Computed values

According to HSE06 hybrid DFT, the (101) surface of Ti4Ru5Ge (titanium ruthenium germanide) (P4/mmm, no. 123) (film thickness 11.9 Å) has a computed band-gap energy of 0.0 eV. At the rVV10 level, PbGe3Se4 (Pm, no. 6) shows a compression modulus of 29 GPa.